Computed values

Compound; Case; Theory; Remark; Result
pristine (110) facet of Ta; ordered monolayer of the thiol C7H8S (R-SH → RS* + ½ H2, R = benzyl), 4.35 × 10¹⁴ molecules/cm², 2 per cell; optB88-vdW on rev-vdW-DF2 geometries; "this kind of calculation missed its lab check; such changes were mostly too negative; noisy by about 0.05 eV; a packing with broken molecules is lower, so the layer may not last"; change in work function on coating -1.86 eV
pristine (0001) facet of Ti; ordered monolayer of the phosphonic acid C8H19O3P (R-PO(OH)2 → RPO3H* + ½ H2, R = octyl), 3.37 × 10¹⁴ molecules/cm², 1 per cell; BEEF-vdW on rev-vdW-DF2 geometries; "this kind of calculation missed its lab check; r2SCAN+rVV10's magnetism here may be an artefact; such changes were mostly too negative; a packing that reacted further is lower, so the layer may not last; without spin, though the layer may be magnetic"; change in work function on coating -1.79 eV
unpassivated (10-10) face of wurtzite ZnO; ordered monolayer of the thiol C12H23F3S (R-SH → RS* + H*, R = 12,12,12-trifluorododecyl, H* on a surface anion), 3.98 × 10¹⁴ molecules/cm², 2 per cell; BEEF-vdW on rev-vdW-DF2 geometries; "this kind of calculation missed its lab check; such changes were mostly too negative"; change in work function on coating (the step in the vacuum level, with no band bending) 0.89 eV
clean AlN(10-10) surface; ordered monolayer of the phosphonic acid C4H11O3P (R-PO(OH)2 → RPO3H* + H*, R = butyl, H* on a surface anion), 4.32 × 10¹⁴ molecules/cm², 2 per cell; rev-vdW-DF2; "this kind of calculation missed its lab check; such changes were mostly too negative; protons moved, so the layer isn't quite the equation's product; the molecules pull a cation off the surface, and may etch it"; change in work function on coating (the step in the vacuum level, with no band bending) -0.77 eV
clean RuAl(110) surface; ordered monolayer of the thiol C11H25NS (R-SH → RS* + ½ H2, R = 11-aminoundecyl), 5.32 × 10¹⁴ molecules/cm², 2 per cell; r2SCAN+rVV10 on rev-vdW-DF2 geometries; "this kind of calculation missed its lab check; r2SCAN+rVV10's magnetism here may be an artefact; such changes were mostly too negative"; change in work function on coating -0.78 eV
ZrO2(001) (monoclinic, clean surface); ordered monolayer of the phosphonic acid C10H6F17O3P (R-PO(OH)2 → RPO3H* + H*, R = 1H,1H,2H,2H-perfluorodecyl, H* on a surface anion), 1.86 × 10¹⁴ molecules/cm², 1 per cell; BEEF-vdW on rev-vdW-DF2 geometries; "this kind of calculation missed its lab check; such changes were mostly too negative; the surface may rebuild to a lower form; protons moved, so the layer isn't quite the equation's product; includes a rearrangement of the surface; the reference surface relaxed to a lower form"; change in work function on coating (the step in the vacuum level, with no band bending) -0.53 eV
pristine (111) facet of Pt; ordered monolayer of the carboxylic acid C11H5F17O2 (R-COOH → RCOO* + ½ H2, R = 1H,1H,2H,2H-perfluorodecyl), 2.5 × 10¹⁴ molecules/cm², 1 per cell; rev-vdW-DF2; "this kind of calculation missed its lab check; such changes were mostly too negative"; change in work function on coating 0.00 eV
bare W(110); ordered monolayer of the carboxylic acid C19H38O2 (R-COOH → RCOO* + ½ H2, R = octadecyl), 4.72 molecules per nm², 1 per cell; rev-vdW-DF2; "this kind of calculation missed its lab check; such changes were mostly too negative; a carboxylate has bent over, and binds through its carbon too"; change in work function on coating -1.18 eV
4H-SiC(0001) slab whose top Si atoms each carry one OH; ordered monolayer of the aminosilane C12H29NSi (O-H* + R-SiMe2(NMe2) → O-SiMe2R* + HNMe2, R = octyl), 3.05 × 10¹⁴ molecules/cm², 1 per cell; optB88-vdW on rev-vdW-DF2 geometries; "this kind of calculation missed its lab check; on the hexagonally stacked one of this polytype's two terraces; such changes were mostly too negative; the uncoated slab has two close forms, which differ in work function"; change in work function on coating (the step in the vacuum level, with no band bending) -0.07 eV
pristine (110) facet of Nb; ordered monolayer of the carboxylic acid C7H6O2 (R-COOH → RCOO* + ½ H2, R = phenyl), 4.34 × 10¹⁴ molecules/cm², 2 per cell; optB88-vdW on rev-vdW-DF2 geometries; "this kind of calculation missed its lab check; such changes were mostly too negative; noisy by about 0.05 eV; a carboxylate has bent over, and binds through its carbon too"; change in work function on coating -1.11 eV
pristine (111) facet of Rh; ordered monolayer of the alkyne C14H26 (R-C≡CH → RCC* + ½ H2, R = dodecyl), 4.6 × 10¹⁴ molecules/cm², 2 per cell; r2SCAN+rVV10 on rev-vdW-DF2 geometries; "this kind of calculation missed its lab check; such changes were mostly too negative"; change in work function on coating -1.41 eV
clean TiC(100) surface; ordered monolayer of the thiol C10H5F17S (R-SH → RS* + ½ H2, R = 1H,1H,2H,2H-perfluorodecyl), 2.68 × 10¹⁴ molecules/cm², 1 per cell; r2SCAN+rVV10 on rev-vdW-DF2 geometries; "this kind of calculation missed its lab check; such changes were mostly too negative"; change in work function on coating -0.21 eV
bare tetragonal W2N(001), of the β-Mo2N type; ordered monolayer of the thiol C10H5F17S (R-SH → RS* + ½ H2, R = 1H,1H,2H,2H-perfluorodecyl), 2.73 molecules per nm², 1 per cell; BEEF-vdW on rev-vdW-DF2 geometries; "this kind of calculation missed its lab check; such changes were mostly too negative"; change in work function on coating 0.76 eV
pristine (111) facet of Ag; ordered monolayer of the thiol C11H24OS (R-SH → RS* + ½ H2, R = 11-hydroxyundecyl), 3.97 × 10¹⁴ molecules/cm², 2 per cell; rev-vdW-DF2; "this kind of calculation missed its lab check; without the metal adatoms that real thiolates bind; such changes were mostly too negative"; change in work function on coating -0.38 eV
clean Cu2O(111) surface; ordered monolayer of the carboxylic acid C12H25NO2 (R-COOH → RCOO* + H*, R = 11-aminoundecyl, H* on a surface anion), 3.23 × 10¹⁴ molecules/cm², 1 per cell; r2SCAN+rVV10 on rev-vdW-DF2 geometries; "this kind of calculation missed its lab check; such changes were mostly too negative; a non-stoichiometric surface may be more stable; protons moved, so the layer isn't quite the equation's product; includes a rearrangement of the surface"; change in work function on coating (the step in the vacuum level, with no band bending) -2.21 eV
bare Co(0001); ordered monolayer of the alcohol C10H5F17O (R-OH → RO* + ½ H2, R = 1H,1H,2H,2H-perfluorodecyl), 3.81 molecules per nm², 2 per cell; optB88-vdW on rev-vdW-DF2 geometries; "this kind of calculation missed its lab check; such changes were mostly too negative; noisy by about 0.05 eV"; change in work function on coating 0.34 eV
pristine (111) facet of Ir; ordered monolayer of the carboxylic acid C12H25NO2 (R-COOH → RCOO* + ½ H2, R = 11-aminoundecyl), 5.24 × 10¹⁴ molecules/cm², 1 per cell; optB88-vdW on rev-vdW-DF2 geometries; "this kind of calculation missed its lab check; such changes were mostly too negative; noisy by about 0.05 eV"; change in work function on coating -3.14 eV
pristine (110) facet of Mo; ordered monolayer of the phosphonic acid C7H9O3P (R-PO(OH)2 → RPO3H* + ½ H2, R = benzyl), 4.09 × 10¹⁴ molecules/cm², 2 per cell; rev-vdW-DF2; "this kind of calculation missed its lab check; such changes were mostly too negative"; change in work function on coating -1.80 eV
clean MgO(100) surface; ordered monolayer of the sulfonic acid C18H38O3S (R-SO3H → RSO3* + H*, R = octadecyl, H* on a surface anion), 3.25 × 10¹⁴ molecules/cm², 2 per cell; r2SCAN+rVV10 on rev-vdW-DF2 geometries; "this kind of calculation missed its lab check; such changes were mostly too negative"; change in work function on coating (the step in the vacuum level, with no band bending) 1.10 eV
clean RuO2(110) surface; ordered monolayer of the phosphonic acid C6H7O3P (R-PO(OH)2 → RPO3H* + H*, R = phenyl, H* on a surface anion), 3.4 × 10¹⁴ molecules/cm², 2 per cell; optB88-vdW on rev-vdW-DF2 geometries; "this kind of calculation missed its lab check; r2SCAN+rVV10's magnetism here may be an artefact; such changes were mostly too negative; noisy by about 0.05 eV; without spin, though the layer may be magnetic"; change in work function on coating -0.73 eV
pristine (111) facet of Au; ordered monolayer of the phosphonic acid C11H23O3P (R-PO(OH)2 → RPO3H* + ½ H2, R = undec-10-enyl), 3.92 × 10¹⁴ molecules/cm², 2 per cell; optB88-vdW on rev-vdW-DF2 geometries; "this kind of calculation missed its lab check; such changes were mostly too negative; noisy by about 0.05 eV; without the herringbone reconstruction"; change in work function on coating -0.59 eV
bare tetragonal SrTiO3(001), SrO-ended; ordered monolayer of the sulfonic acid C4H10O3S (R-SO3H → RSO3* + H*, R = butyl, H* on a surface anion), 4.95 × 10¹⁴ molecules/cm², 3 per cell; rev-vdW-DF2; "this kind of calculation missed its lab check; such changes were mostly too negative"; change in work function on coating (the step in the vacuum level, with no band bending) 1.94 eV
bare TiO2(110) in the rutile structure; ordered monolayer of the amine C12H27N (R-NH2 → RNH2*, R = dodecyl), 5.23 × 10¹⁴ molecules/cm², 2 per cell; BEEF-vdW on rev-vdW-DF2 geometries; "this kind of calculation missed its lab check; sensitive to the slab's thickness; such changes were mostly too negative; not every molecule is bonded to the surface"; change in work function on coating (the step in the vacuum level, with no band bending) -1.74 eV
bare NiAl(110); ordered monolayer of the carboxylic acid C19H38O2 (R-COOH → RCOO* + ½ H2, R = octadecyl), 4.33 molecules per nm², 1 per cell; rev-vdW-DF2; "this kind of calculation missed its lab check; such changes were mostly too negative"; change in work function on coating -1.78 eV
pristine (110) facet of Cu; ordered monolayer of the phosphonic acid C8H19O3P (R-PO(OH)2 → RPO3H* + ½ H2, R = octyl), 4.46 × 10¹⁴ molecules/cm², 2 per cell; BEEF-vdW on rev-vdW-DF2 geometries; "this kind of calculation missed its lab check; such changes were mostly too negative; a thicker slab binds a little more weakly"; change in work function on coating -0.30 eV
bare Ni(111); ordered monolayer of the amine C18H39N (R-NH2 → RNH2*, R = octadecyl), 5.5 molecules per nm², 2 per cell; r2SCAN+rVV10 on rev-vdW-DF2 geometries; "this kind of calculation missed its lab check; such changes were mostly too negative"; change in work function on coating -3.29 eV
clean α-Al2O3(1-102) surface; ordered monolayer of the carboxylic acid C9H18O2 (R-COOH → RCOO* + H*, R = octyl, H* on a surface anion), 4.11 × 10¹⁴ molecules/cm², 1 per cell; BEEF-vdW on rev-vdW-DF2 geometries; "this kind of calculation missed its lab check; such changes were mostly too negative"; change in work function on coating (the step in the vacuum level, with no band bending) -1.36 eV
HfO2(001) (monoclinic, clean surface); ordered monolayer of the thiol C11H25NS (R-SH → RS* + H*, R = 11-aminoundecyl, H* on a surface anion), 2.53 × 10¹⁴ molecules/cm², 2 per cell; optB88-vdW on rev-vdW-DF2 geometries; "this kind of calculation missed its lab check; such changes were mostly too negative; the surface may rebuild to a lower form"; change in work function on coating (the step in the vacuum level, with no band bending) -0.72 eV
pristine (111) facet of Pd; ordered monolayer of the carboxylic acid C19H38O2 (R-COOH → RCOO* + ½ H2, R = octadecyl), 5.09 × 10¹⁴ molecules/cm², 1 per cell; BEEF-vdW on rev-vdW-DF2 geometries; "this kind of calculation missed its lab check; r2SCAN+rVV10's magnetism here may be an artefact; such changes were mostly too negative"; change in work function on coating -1.19 eV
bare WC(0001), ending in W; ordered monolayer of the carboxylic acid C9H18O2 (R-COOH → RCOO* + ½ H2, R = octyl), 5.47 × 10¹⁴ molecules/cm², 2 per cell; optB88-vdW on rev-vdW-DF2 geometries; "this kind of calculation missed its lab check; such changes were mostly too negative; noisy by about 0.05 eV"; change in work function on coating -2.00 eV
clean TiN(100) surface; ordered monolayer of the alcohol C12H26O (R-OH → RO* + ½ H2, R = dodecyl), 3.74 × 10¹⁴ molecules/cm², 1 per cell; rev-vdW-DF2; "this kind of calculation missed its lab check; such changes were mostly too negative"; change in work function on coating -0.01 eV
clean ZrN(100) surface; ordered monolayer of the thiol C18H38S (R-SH → RS* + ½ H2, R = octadecyl), 4.77 × 10¹⁴ molecules/cm², 1 per cell; optB88-vdW on rev-vdW-DF2 geometries; "this kind of calculation missed its lab check; such changes were mostly too negative; noisy by about 0.05 eV"; change in work function on coating 0.94 eV